Task: estimate the LDA (SIESTA, on a learned potential's structure, single-ζ) result for a Σ9(221) grain boundary in Cu with C in hole 3, in a 2-fold cell.
Answer: specific resistance 0.3595 fΩ m²

Q: What does r2SCAN (our DFT code, on a learned potential's structure, lead ang: 30, transmission mesh ang: 180) give for a Σ5(310) GB in Cu with Si substituted at the compressed site?
A: The specific resistance is 0.4188 fΩ m².

Q: What does LDA (CP2K, on a learned potential's structure) give for a (20-23) grain boundary in Ru (structure 2) with a vacancy at the tight site in a 2-fold supercell?
A: The specific resistance is 0.7118 fΩ m².

Task: estimate the LDA (CP2K, unrelaxed, minimal basis) result for a (20-23) grain boundary in Ru with S in hole 1 and C in hole 3 and S for its roomy atom and its tight atom taken out.
Answer: specific resistance 0.642 fΩ m²